formula & case & theory & remark & result \\
\hline
amorphous oxide with a metal composition of In:Ga:Zn = 5:1:3 & O atom (bonded to 1 Ga and 2 Zn; 1.81 Å from the defect) at interstitial H (charge -1; as a hydroxyl; nearest metals Zn at 2.4 Å, Zn at 2.4 Å, In at 2.7 Å, In at 2.7 Å and Ga at 2.7 Å) & LAK on r2SCAN geometries & such values missed their lab check; a learned potential made the glass; it may ionize in a larger cell; metals trap two of the electrons, and in HSE06 such forms are almost never as stable as charge +1 & ¹⁷O quadrupole coupling C_Q (eQV_zz/h) 4.47 MHz \\
low-density a-InGaZnO4 (ρ = 4.75 g/cm³) & O atom (bonded to 2 Ga and 1 Zn at 1.81 to 1.98 Å), melt-quench model no. 5, without defects & r2SCAN with semicore states & such values missed their lab check; a learned potential made the glass & ¹⁷O quadrupole coupling C_Q (eQV_zz/h) 5.30 MHz \\
a-In-Zn-O (cation ratio In:Zn = 1:2) & O atom (bonded to 2 In and 2 Zn; 3.71 Å from the defect) at interstitial H (charge +1; as a hydroxyl; nearest metals Zn at 2.3 Å, In at 2.6 Å, In at 2.8 Å, In at 2.9 Å and Zn at 3.2 Å) & LAK on r2SCAN geometries & such values missed their lab check; a learned potential made the glass & ¹⁷O quadrupole coupling C_Q (eQV_zz/h) 2.84 MHz \\
a-In-Zn-O (cation ratio In:Zn = 1:3) & O atom (bonded to 2 In and 1 Zn at 1.95 to 2.25 Å), melt-quench model no. 1, without defects & HSE06 on r2SCAN geometries & such values missed their lab check; a learned potential made the glass & ¹⁷O quadrupole coupling C_Q (eQV_zz/h) -4.87 MHz \\
a-In-Ga-O (cation ratio In:Ga = 1:5) & O atom (bonded to 3 Ga; 2.65 Å from the defect) at an O vacancy holding two H (charge +2; as one H on metal and a hydroxyl; the missing O was bonded to 1 In and 3 Ga; nearest metals Ga at 1.9 Å, Ga at 2.2 Å, Ga at 2.3 Å, In at 2.5 Å and Ga at 3.6 Å) & HSE06 on r2SCAN geometries & such values missed their lab check; a learned potential made the glass & ¹⁷O quadrupole coupling C_Q (eQV_zz/h) 5.76 MHz \\
a-In-Zn-O (cation ratio In:Zn = 1:1) & O atom (bonded to 4 In and 1 Zn at 2.00 to 2.62 Å), melt-quench model no. 3, without defects & r2SCAN with semicore states & such values missed their lab check; a learned potential made the glass & ¹⁷O quadrupole coupling C_Q (eQV_zz/h) 3.38 MHz \\
amorphous oxide with a metal composition of In:Ga:Zn = 1:1:2 & O atom (bonded to 1 Ga and 2 Zn; 3.76 Å from the defect) at interstitial H (charge -1; as a hydroxyl; nearest metals Zn at 2.4 Å, Ga at 2.6 Å, Ga at 2.7 Å, Zn at 3.0 Å and Ga at 3.0 Å) & LAK on r2SCAN geometries & such values missed their lab check; a learned potential made the glass; metals trap two of the electrons, and in HSE06 such forms are almost never as stable as charge +1 & ¹⁷O quadrupole coupling C_Q (eQV_zz/h) 4.29 MHz \\
amorphous oxide with a metal composition of In:Ga:Zn = 1:3:2 & O atom (bonded to 1 In, 1 Ga and 1 Zn; to 1 In, 2 Ga and 1 Zn without the defect; 3.87 Å from the defect) at an O vacancy (charge +2; the missing O was bonded to 1 In, 1 Ga and 1 Zn; nearest metals In at 2.2 Å, Ga at 2.5 Å, Zn at 2.7 Å, Zn at 3.0 Å and Ga at 3.8 Å) & LAK on r2SCAN geometries & such values missed their lab check; a learned potential made the glass; includes a lasting rearrangement of the glass & ¹⁷O quadrupole coupling C_Q (eQV_zz/h) 2.66 MHz \\
amorphous In-Ga-Zn oxide (In:Ga:Zn = 2:1:1) & O atom (bonded to 2 In and 1 Ga; 3.56 Å from the defect) at interstitial H (charge +1; as a hydroxyl; nearest metals In at 2.6 Å, In at 2.8 Å, In at 2.8 Å, In at 3.0 Å and Ga at 3.1 Å) & r2SCAN meta-GGA & such values missed their lab check; a learned potential made the glass & ¹⁷O quadrupole coupling C_Q (eQV_zz/h) -4.43 MHz; EFG tensor asymmetry 0.80 \\
amorphous oxide with a metal composition of In:Ga:Zn = 4:2:3 & O atom (bonded to 1 In and 2 Zn at 1.86 to 2.06 Å), melt-quench model no. 3, without defects & r2SCAN with semicore states & such values missed their lab check; a learned potential made the glass; the sign means little, as η is near 1 & ¹⁷O quadrupole coupling C_Q (eQV_zz/h) -3.50 MHz \\
amorphous form of Ga2O3 & O atom (bonded to 4 Ga; 3.89 Å from the defect) at an O vacancy (charge 0; the missing O was bonded to 3 Ga; nearest metals Ga at 1.5 Å, Ga at 1.7 Å, Ga at 2.2 Å, Ga at 3.3 Å and Ga at 3.5 Å) & LAK on r2SCAN geometries & such values missed their lab check; a learned potential made the glass & ¹⁷O quadrupole coupling C_Q (eQV_zz/h) 2.40 MHz \\
amorphous oxide with a metal composition of In:Ga:Zn = 5:1:6 & O atom (bonded to 1 In and 3 Zn; 3.11 Å from the defect) at an O vacancy holding one H (charge +1; as H on metal; the missing O was bonded to 2 In and 2 Zn; nearest metals Zn at 2.0 Å, In at 2.3 Å, Zn at 2.4 Å, In at 2.5 Å and Zn at 2.9 Å) & LAK on r2SCAN geometries & such values missed their lab check; a learned potential made the glass & ¹⁷O quadrupole coupling C_Q (eQV_zz/h) 1.88 MHz \\